DFT results

W₂NiP₃ (space group #12), structure optimized with r2SCAN, axes chosen so that a > c > b; r2SCAN + Boltzmann transport with a constant relaxation time (remark: this method missed its lab check on Hall coefficients for a constant mean free path); orientation-averaged normal Hall coefficient at 295 K (low field, negative for n-type conduction): 0.602 ×10⁻¹⁰ m³/C
Ba₃Sn₅ (space group #63), r²SCAN meta-GGA geometry, axes labelled c, a, b from longest to shortest; PBEsol + Boltzmann transport with a constant relaxation time (remark: the same calculation in r2SCAN missed its lab check on Hall coefficients for a constant mean free path); ordinary low-field Hall coefficient RH for B ∥ a at 295 K (negative for electrons): 10.4 ×10⁻¹⁰ m³/C; ordinary Hall coefficient for B ∥ b and ωcτ ≪ 1 at 295 K (RH < 0 for electrons): 14.7 ×10⁻¹⁰ m³/C; 295 K low-field ordinary Hall coefficient (B along c, electrons negative, holes positive): -2.79 ×10⁻¹⁰ m³/C; orientation-averaged normal Hall coefficient at 295 K (low field, negative for n-type conduction): 7.45 ×10⁻¹⁰ m³/C
Li2La2Ge3 (space group Cmcm), r2SCAN structure, axes a < c < b; r2SCAN with spin–orbit coupling + Boltzmann transport with a constant mean free path (remark: the same calculation in r2SCAN missed its lab check; a component's sign depends on the scattering that is assumed; so anisotropic that a polycrystal's value can lie far from the mean); ordinary low-field Hall coefficient RH for B ∥ a at 295 K (negative for electrons): -14.7 ×10⁻¹⁰ m³/C; ordinary Hall coefficient for B ∥ b and ωcτ ≪ 1 at 295 K (RH < 0 for electrons): 7.30 ×10⁻¹⁰ m³/C; 295 K low-field ordinary Hall coefficient (B along c, electrons negative, holes positive): 34.8 ×10⁻¹⁰ m³/C; orientation-averaged normal Hall coefficient at 295 K (low field, negative for n-type conduction): 9.13 ×10⁻¹⁰ m³/C
Sc₃OsC₄ (space group #12), structure optimized with r2SCAN, axes chosen so that a > c > b; r2SCAN + Boltzmann transport with a constant relaxation time (remark: this method missed its lab check on Hall coefficients for a constant mean free path; may not be converged; so anisotropic that a polycrystal's value can lie far from the mean); orientation-averaged normal Hall coefficient at 295 K (low field, negative for n-type conduction): 1.87 ×10⁻¹⁰ m³/C
PdIn (space group #221), relaxed using the r2SCAN functional; r2SCAN + Boltzmann transport with a constant relaxation time (remark: this method missed its lab check on Hall coefficients for a constant mean free path); ordinary low-field Hall coefficient RH at 295 K (negative for electrons): 0.458 ×10⁻¹⁰ m³/C
ZrIr (space group #63), r2SCAN-relaxed structure, a < c < b; r2SCAN with spin–orbit coupling + Boltzmann transport with a constant relaxation time (remark: the same calculation in r2SCAN missed its lab check on Hall coefficients for a constant mean free path; a component's sign depends on the scattering that is assumed; so anisotropic that a polycrystal's value can lie far from the mean); ordinary low-field Hall coefficient RH for B ∥ a at 295 K (negative for electrons): 14.5 ×10⁻¹⁰ m³/C; ordinary Hall coefficient for B ∥ b and ωcτ ≪ 1 at 295 K (RH < 0 for electrons): -0.640 ×10⁻¹⁰ m³/C; 295 K low-field ordinary Hall coefficient (B along c, electrons negative, holes positive): 2.71 ×10⁻¹⁰ m³/C; orientation-averaged normal Hall coefficient at 295 K (low field, negative for n-type conduction): 5.54 ×10⁻¹⁰ m³/C
ZrAuGa (space group #187), relaxed using the r2SCAN functional; LAK + Boltzmann transport with a constant relaxation time (remark: the same calculation in r2SCAN missed its lab check on Hall coefficients for a constant mean free path; the mean Hall coefficient's sign depends on the scattering that is assumed); ordinary low-field Hall coefficient RH for B ∥ a at 295 K (negative for electrons): 23.4 ×10⁻¹⁰ m³/C; 295 K low-field ordinary Hall coefficient (B along c, electrons negative, holes positive): 51.4 ×10⁻¹⁰ m³/C; orientation-averaged normal Hall coefficient at 295 K (low field, negative for n-type conduction): 32.7 ×10⁻¹⁰ m³/C
Sc₂Ir (space group #227), relaxed using the r2SCAN functional; HSE06 + Boltzmann transport with a constant relaxation time (remark: the same calculation in r2SCAN missed its lab check on Hall coefficients for a constant mean free path); ordinary low-field Hall coefficient RH at 295 K (negative for electrons): -15.2 ×10⁻¹⁰ m³/C
YVB₄ (space group #55), r²SCAN geometry, c < a < b setting; HSE06 + Boltzmann transport with a constant mean free path (remark: the same calculation in r2SCAN missed its lab check; so anisotropic that a polycrystal's value can lie far from the mean); ordinary low-field Hall coefficient RH for B ∥ a at 295 K (negative for electrons): -24.5 ×10⁻¹⁰ m³/C; ordinary Hall coefficient for B ∥ b and ωcτ ≪ 1 at 295 K (RH < 0 for electrons): -21.1 ×10⁻¹⁰ m³/C; 295 K low-field ordinary Hall coefficient (B along c, electrons negative, holes positive): 24.5 ×10⁻¹⁰ m³/C; orientation-averaged normal Hall coefficient at 295 K (low field, negative for n-type conduction): -7.04 ×10⁻¹⁰ m³/C
NiAs-type RhTe, relaxed using the r2SCAN functional; LAK + Boltzmann transport with a constant mean free path (remark: the same calculation in r2SCAN missed its lab check; the mean Hall coefficient's sign depends on the scattering that is assumed); ordinary low-field Hall coefficient RH for B ∥ a at 295 K (negative for electrons): -0.448 ×10⁻¹⁰ m³/C; 295 K low-field ordinary Hall coefficient (B along c, electrons negative, holes positive): -1.09 ×10⁻¹⁰ m³/C; orientation-averaged normal Hall coefficient at 295 K (low field, negative for n-type conduction): -0.662 ×10⁻¹⁰ m³/C
WAlB MAB phase, r²SCAN geometry, c < a < b setting; LAK + Boltzmann transport with a constant relaxation time (remark: the same calculation in r2SCAN missed its lab check on Hall coefficients for a constant mean free path; a component's sign depends on the scattering that is assumed; so anisotropic that a polycrystal's value can lie far from the mean); ordinary low-field Hall coefficient RH for B ∥ a at 295 K (negative for electrons): -9.70 ×10⁻¹⁰ m³/C; ordinary Hall coefficient for B ∥ b and ωcτ ≪ 1 at 295 K (RH < 0 for electrons): -2.46 ×10⁻¹⁰ m³/C; 295 K low-field ordinary Hall coefficient (B along c, electrons negative, holes positive): -6.46 ×10⁻¹⁰ m³/C; orientation-averaged normal Hall coefficient at 295 K (low field, negative for n-type conduction): -6.20 ×10⁻¹⁰ m³/C
SrPdTl₂ (space group #63), r2SCAN-relaxed structure, a < c < b; PBEsol + Boltzmann transport with a constant relaxation time (remark: the same calculation in r2SCAN missed its lab check on Hall coefficients for a constant mean free path; a component's sign depends on the scattering that is assumed); ordinary low-field Hall coefficient RH for B ∥ a at 295 K (negative for electrons): -1.27 ×10⁻¹⁰ m³/C; ordinary Hall coefficient for B ∥ b and ωcτ ≪ 1 at 295 K (RH < 0 for electrons): 1.14 ×10⁻¹⁰ m³/C; 295 K low-field ordinary Hall coefficient (B along c, electrons negative, holes positive): -0.325 ×10⁻¹⁰ m³/C; orientation-averaged normal Hall coefficient at 295 K (low field, negative for n-type conduction): -0.151 ×10⁻¹⁰ m³/C
B33 ZrAl, r2SCAN-relaxed structure, a < c < b; LAK + Boltzmann transport with a constant relaxation time (remark: the same calculation in r2SCAN missed its lab check on Hall coefficients for a constant mean free path; so anisotropic that a polycrystal's value can lie far from the mean); ordinary low-field Hall coefficient RH for B ∥ a at 295 K (negative for electrons): 11.5 ×10⁻¹⁰ m³/C; ordinary Hall coefficient for B ∥ b and ωcτ ≪ 1 at 295 K (RH < 0 for electrons): 0.519 ×10⁻¹⁰ m³/C; 295 K low-field ordinary Hall coefficient (B along c, electrons negative, holes positive): 0.674 ×10⁻¹⁰ m³/C; orientation-averaged normal Hall coefficient at 295 K (low field, negative for n-type conduction): 4.23 ×10⁻¹⁰ m³/C
hexagonal WC (space group #187), relaxed using the r2SCAN functional; PBEsol + Boltzmann transport with a constant relaxation time (remark: the same calculation in r2SCAN missed its lab check on Hall coefficients for a constant mean free path); ordinary low-field Hall coefficient RH for B ∥ a at 295 K (negative for electrons): 11.3 ×10⁻¹⁰ m³/C; 295 K low-field ordinary Hall coefficient (B along c, electrons negative, holes positive): 13.7 ×10⁻¹⁰ m³/C; orientation-averaged normal Hall coefficient at 295 K (low field, negative for n-type conduction): 12.1 ×10⁻¹⁰ m³/C
Li5Ni3N3 (space group P-62m), r2SCAN structure; LAK + Boltzmann transport with a constant relaxation time (remark: the same calculation in r2SCAN missed its lab check on Hall coefficients for a constant mean free path; a component's sign depends on the scattering that is assumed; so anisotropic that a polycrystal's value can lie far from the mean; numerically unsure, as it hardly conducts in one direction); ordinary low-field Hall coefficient RH for B ∥ a at 295 K (negative for electrons): -0.506 ×10⁻¹⁰ m³/C; 295 K low-field ordinary Hall coefficient (B along c, electrons negative, holes positive): -18.3 ×10⁻¹⁰ m³/C; orientation-averaged normal Hall coefficient at 295 K (low field, negative for n-type conduction): -6.44 ×10⁻¹⁰ m³/C
HfSb (space group #198), relaxed using the r2SCAN functional; r2SCAN with spin–orbit coupling + Boltzmann transport with a constant relaxation time (remark: the same calculation in r2SCAN missed its lab check on Hall coefficients for a constant mean free path; the mean Hall coefficient's sign depends on the scattering that is assumed); ordinary low-field Hall coefficient RH at 295 K (negative for electrons): -1.64 ×10⁻¹⁰ m³/C
Rh2Ga9 (space group P21/c), r2SCAN structure, axes b < a < c; r2SCAN with spin–orbit coupling + Boltzmann transport with a constant relaxation time (remark: the same calculation in r2SCAN missed its lab check on Hall coefficients for a constant mean free path); orientation-averaged normal Hall coefficient at 295 K (low field, negative for n-type conduction): 2.18 ×10⁻¹⁰ m³/C
shandite-type Rh₃Pb₂Se₂, relaxed using the r2SCAN functional; HSE06 + Boltzmann transport with a constant mean free path (remark: the same calculation in r2SCAN missed its lab check; the mean Hall coefficient's sign depends on the scattering that is assumed); ordinary low-field Hall coefficient RH for B ∥ a at 295 K (negative for electrons): 5.30 ×10⁻¹⁰ m³/C; 295 K low-field ordinary Hall coefficient (B along c, electrons negative, holes positive): 3.04 ×10⁻¹⁰ m³/C; orientation-averaged normal Hall coefficient at 295 K (low field, negative for n-type conduction): 4.55 ×10⁻¹⁰ m³/C
PtHg₂ (space group #123), relaxed using the r2SCAN functional; r2SCAN with spin–orbit coupling + Boltzmann transport with a constant mean free path (remark: the same calculation in r2SCAN missed its lab check; the lattice has imaginary phonons at 295 K in one or more functionals; the mean Hall coefficient's sign depends on the scattering that is assumed); ordinary low-field Hall coefficient RH for B ∥ a at 295 K (negative for electrons): 0.708 ×10⁻¹⁰ m³/C; 295 K low-field ordinary Hall coefficient (B along c, electrons negative, holes positive): 0.553 ×10⁻¹⁰ m³/C; orientation-averaged normal Hall coefficient at 295 K (low field, negative for n-type conduction): 0.656 ×10⁻¹⁰ m³/C
La₂Sn₅ (space group #65), r2SCAN-relaxed structure, a < c < b; HSE06 + Boltzmann transport with a constant relaxation time (remark: the same calculation in r2SCAN missed its lab check on Hall coefficients for a constant mean free path; a component's sign depends on the scattering that is assumed; so anisotropic that a polycrystal's value can lie far from the mean); ordinary low-field Hall coefficient RH for B ∥ a at 295 K (negative for electrons): -0.429 ×10⁻¹⁰ m³/C; ordinary Hall coefficient for B ∥ b and ωcτ ≪ 1 at 295 K (RH < 0 for electrons): -1.41 ×10⁻¹⁰ m³/C; 295 K low-field ordinary Hall coefficient (B along c, electrons negative, holes positive): 5.36 ×10⁻¹⁰ m³/C; orientation-averaged normal Hall coefficient at 295 K (low field, negative for n-type conduction): 1.17 ×10⁻¹⁰ m³/C
Ca₅Si₃ (space group #140), relaxed using the r2SCAN functional; LAK + Boltzmann transport with a constant relaxation time (remark: the same calculation in r2SCAN missed its lab check on Hall coefficients for a constant mean free path; the structure isn't fully relaxed; its Fermi surface is small, so slight doping could change this greatly; the mean Hall coefficient's sign depends on the scattering that is assumed); ordinary low-field Hall coefficient RH for B ∥ a at 295 K (negative for electrons): -276 ×10⁻¹⁰ m³/C; 295 K low-field ordinary Hall coefficient (B along c, electrons negative, holes positive): -374 ×10⁻¹⁰ m³/C; orientation-averaged normal Hall coefficient at 295 K (low field, negative for n-type conduction): -309 ×10⁻¹⁰ m³/C
NiTe (space group #166), relaxed using the r2SCAN functional; LAK + Boltzmann transport with a constant mean free path (remark: the same calculation in r2SCAN missed its lab check; without dispersion, so weakly bound layers or chains may lie too far apart); ordinary low-field Hall coefficient RH for B ∥ a at 295 K (negative for electrons): 1.83 ×10⁻¹⁰ m³/C; 295 K low-field ordinary Hall coefficient (B along c, electrons negative, holes positive): 2.40 ×10⁻¹⁰ m³/C; orientation-averaged normal Hall coefficient at 295 K (low field, negative for n-type conduction): 2.02 ×10⁻¹⁰ m³/C
fcc Pb; RPBE + Boltzmann transport with electron-phonon scattering (remark: the same calculation in r2SCAN missed its lab check on Hall coefficients for a constant mean free path); ordinary low-field Hall coefficient RH at 295 K (negative for electrons): 0.728 ×10⁻¹⁰ m³/C; phonon-limited μH(295 K): 4.6 cm²/(V s)
Hf₂Ni (space group #140), relaxed using the r2SCAN functional; r2SCAN + Boltzmann transport with a constant mean free path (remark: this method missed its lab check; a component's sign depends on the scattering that is assumed; the bands' parts of the mean Hall coefficient nearly cancel, so unequal scattering could change even its sign); ordinary low-field Hall coefficient RH for B ∥ a at 295 K (negative for electrons): 3.47 ×10⁻¹⁰ m³/C; 295 K low-field ordinary Hall coefficient (B along c, electrons negative, holes positive): 9.56 ×10⁻¹⁰ m³/C; orientation-averaged normal Hall coefficient at 295 K (low field, negative for n-type conduction): 5.50 ×10⁻¹⁰ m³/C
SrPd₂Ge₂ (space group #139), relaxed using the r2SCAN functional; r2SCAN + Boltzmann transport with a constant mean free path (remark: this method missed its lab check; the bands' parts of the mean Hall coefficient nearly cancel, so unequal scattering could change even its sign); ordinary low-field Hall coefficient RH for B ∥ a at 295 K (negative for electrons): 0.196 ×10⁻¹⁰ m³/C; 295 K low-field ordinary Hall coefficient (B along c, electrons negative, holes positive): 0.770 ×10⁻¹⁰ m³/C; orientation-averaged normal Hall coefficient at 295 K (low field, negative for n-type conduction): 0.387 ×10⁻¹⁰ m³/C
monoclinic CoGe (space group C2/m), r2SCAN structure, axes b < c < a; r2SCAN + Boltzmann transport with a constant mean free path (remark: this method missed its lab check; so anisotropic that a polycrystal's value can lie far from the mean); orientation-averaged normal Hall coefficient at 295 K (low field, negative for n-type conduction): 0.546 ×10⁻¹⁰ m³/C
VIr₃ (space group #221), relaxed using the r2SCAN functional; PBEsol + Boltzmann transport with a constant relaxation time (remark: the same calculation in r2SCAN missed its lab check on Hall coefficients for a constant mean free path); ordinary low-field Hall coefficient RH at 295 K (negative for electrons): 3.19 ×10⁻¹⁰ m³/C
Zr5AlPb3 (space group P63/mcm), r2SCAN structure; HSE06 + Boltzmann transport with a constant mean free path (remark: the same calculation in r2SCAN missed its lab check; the mean Hall coefficient's sign depends on the scattering that is assumed; so anisotropic that a polycrystal's value can lie far from the mean); ordinary low-field Hall coefficient RH for B ∥ a at 295 K (negative for electrons): -2.30 ×10⁻¹⁰ m³/C; 295 K low-field ordinary Hall coefficient (B along c, electrons negative, holes positive): -1.64 ×10⁻¹⁰ m³/C; orientation-averaged normal Hall coefficient at 295 K (low field, negative for n-type conduction): -2.08 ×10⁻¹⁰ m³/C
RbAg₅Se₃ (space group #125), relaxed using the r2SCAN functional; PBEsol + Boltzmann transport with a constant relaxation time (remark: the same calculation in r2SCAN missed its lab check on Hall coefficients for a constant mean free path; its Fermi surface is small, so slight doping could change this greatly; a component's sign depends on the scattering that is assumed; so anisotropic that a polycrystal's value can lie far from the mean); ordinary low-field Hall coefficient RH for B ∥ a at 295 K (negative for electrons): -163 ×10⁻¹⁰ m³/C; 295 K low-field ordinary Hall coefficient (B along c, electrons negative, holes positive): -114 ×10⁻¹⁰ m³/C; orientation-averaged normal Hall coefficient at 295 K (low field, negative for n-type conduction): -147 ×10⁻¹⁰ m³/C
BiPd₂O₄ (space group #2), structure optimized with r2SCAN, axes chosen so that c > b > a; PBEsol + Boltzmann transport with a constant mean free path (remark: the same calculation in r2SCAN missed its lab check; it has a gap, or nearly one, in some functional, so may be no metal; a component's sign depends on the scattering that is assumed; so anisotropic that a polycrystal's value can lie far from the mean); orientation-averaged normal Hall coefficient at 295 K (low field, negative for n-type conduction): -19.1 ×10⁻¹⁰ m³/C
Rh₄Pb₅ (space group #69), structure optimized with r2SCAN, axes chosen so that c > b > a; LAK + Boltzmann transport with a constant relaxation time (remark: the same calculation in r2SCAN missed its lab check on Hall coefficients for a constant mean free path; a component's sign depends on the scattering that is assumed); ordinary low-field Hall coefficient RH for B ∥ a at 295 K (negative for electrons): -0.046 ×10⁻¹⁰ m³/C; ordinary Hall coefficient for B ∥ b and ωcτ ≪ 1 at 295 K (RH < 0 for electrons): 1.70 ×10⁻¹⁰ m³/C; 295 K low-field ordinary Hall coefficient (B along c, electrons negative, holes positive): 2.61 ×10⁻¹⁰ m³/C; orientation-averaged normal Hall coefficient at 295 K (low field, negative for n-type conduction): 1.42 ×10⁻¹⁰ m³/C
LiCo₆Ge₆ (space group #191), relaxed using the r2SCAN functional; PBEsol + Boltzmann transport with a constant mean free path (remark: the same calculation in r2SCAN missed its lab check; the mean Hall coefficient's sign depends on the scattering that is assumed; so anisotropic that a polycrystal's value can lie far from the mean); ordinary low-field Hall coefficient RH for B ∥ a at 295 K (negative for electrons): 0.597 ×10⁻¹⁰ m³/C; 295 K low-field ordinary Hall coefficient (B along c, electrons negative, holes positive): 6.09 ×10⁻¹⁰ m³/C; orientation-averaged normal Hall coefficient at 295 K (low field, negative for n-type conduction): 2.43 ×10⁻¹⁰ m³/C